Simulation summary

DFT (r2SCAN) gives RbMnP in P4/nmm a crystal density of 3.82 g/cm³ and a cohesion energy of 3.11 eV per atom.